{"compound": "Ga2TeSe", "space_group": "R3m", "system": "sheet, 3 layers", "method": "PBE+D3(BJ)", "remark": "doubtful", "electron affinity [eV]": 3.9}